Calculated properties

SrCo2GeN (100) (Cmcm, orthorhombic) (3.9 Å film) was studied in PBEsol+DMFT, where its maximum long-time d-shell magnetic moment in the paramagnetic phase equals 0.421 Bohr magnetons, its largest instantaneous d-shell magnetic moment equals 1.526 Bohr magnetons and its QP mass enhancement equals 1.557.